* LiTaO3 in Cmcm: DFT-PBE energy relative to the R3c phase 146.8 meV per atom